{"compound": "CuGeP2", "space_group": "I-42d", "system": "(101) face", "method": "r2SCAN", "γ_surf [J/m²]": 0.87}